First-principles data

Compound; System; Method; Calculated band gap Eg [eV]
perovskite ZnKF3; +2.4% biaxial strain in the (110) plane; r2SCAN; 4.7